Compound & Symmetry & Case & Method & Remark & (−/+) thermodynamic transition level above the valence band edge [eV] & (−/+) thermodynamic transition level below the conduction band edge [eV] \\
\hline
alpha-germanium(IV) nitride & - & point defect H$_{\mathrm{i}}$ & r2SCAN with HSE06 band edges & - & 3.28 & 0.51 \\
moganite (SiO2) & C2/c & F on O's site, site 8f at 0.11 0.16 0.93 & r2SCAN with HSE06 band edges & further charges may be stable & 5.23 & 2.54 \\